Calculated properties

According to r²SCAN, a copper-for-magnesium substitution (Cu_Mg) in Mg2YPt9 (P4/mmm, tetragonal) (1/4 substitution) has a substitution energy of 2.17 eV. According to r2SCAN+rVV10, a (110)-oriented surface of RuPdZnGa (F-43m, cubic) (6.4 Å slab) has a workfunction of 4.88 eV. At the r²SCAN level, a silicon-for-gallium substitution (Si_Ga) in Cu2GaAlO4 (P-3m1, trigonal) (1/4 substitution) shows a substitution energy of 0.00 eV. According to MS0, a neutral missing rubidium atom (v_Rb) in RbKCd2As2 (P-3m1, trigonal) (vs. pure elements, 24 atoms/cell) has an energy of formation of 2.00 eV. According to r²SCAN, a copper-for-nickel substitution (Cu_Ni) in Zr2NiGe2 (C2/m, monoclinic) (1/6 substitution) has an a-axis length of 9.952 angstrom, a b-axis lattice constant of 3.946 angstrom, a cell length c of 9.700 angstrom, a mean dopant–neighbour distance over the 4 closest atoms of 2.422 angstrom and a lattice volume change on a per-atom basis of 0.349 %. According to PET-OMAD-S (machine-learned potential), Ca3Cu3Ga6SnSi2 (C2) has a bulk elastic modulus of 67 GPa. According to HSE06, neutral sulfur on the tellurium site (S_Te) (site 1 of 6) in Mg2Zn5STe6 (R3m, rhombohedral) (vs. pure elements, 42 atoms/cell) (remark: doubtful: the cells may differ in a second way, such as a distortion that only some of them made, so their differences needn't come from the stated change) has an energy of formation of -1.13 eV. At the r²SCAN level, a (010)-oriented surface of MnPdTe4 (C2/m, monoclinic) (8.0 Å slab) shows a N(E) within ~0.2 eV of E_F of 0.461 states/eV per atom, a degree of spin polarisation around E_F of -0.14 % and a largest single-site spin moment (m_max) of 4.356 Bohr magnetons. At the r2SCAN+D3(BJ) level, a tin-for-gallium substitution (Sn_Ga) (site 4 of 8) in Ga8Te3Se3S2 (Cm, monoclinic) (1/16 substitution) shows a substitution energy of 1.52 eV. According to PET-OMAD-S (machine-learned potential), WAu9Sn2 (P1) (middle pair) has a pair interaction energy (negative = attractive) of -0.222 eV. According to MACE-MPA-0 (machine-learned potential), a titanium-for-mercury substitution (Ti_Hg) in stannite-type Cu2HgGeS4 (1/5 substitution) has a substitution energy of -2.10 eV. At the GGA-PBEsol level, a neutral missing phosphorus atom (v_P) (site 1 of 2) in ordered GaP0.5As0.5 (Pmc2_1, orthorhombic) (32-atom host supercell) (remark: doubtful) shows a net magnetic moment of the simulation cell (spin only) of 0.169 Bohr magnetons and a largest single-site spin moment (m_max) of 0.017 Bohr magnetons. According to GGA-PBEsol, a (110)-oriented surface of Sr2PtH6 (Cmce, orthorhombic) (5.1 Å slab) has a CBM depth below vacuum of 1.98 eV. At the SevenNet-l3i5 (machine-learned potential) level, a (0001)-oriented surface of Au2AgZn4 (R-3m, rhombohedral) (13.8 Å slab) shows a surface energy γ of 0.63 J/m^2. According to r²SCAN, ThCr2Si2-type SrCo2Si2 (I4/mmm, tetragonal) has an atomic volume of 16.5 Å³ per atom. According to GGA-PBEsol, the (001) surface of Ag4SiO4 (P42/n) (9.3 Å film) has an ionization potential (IP) of 6.23 eV.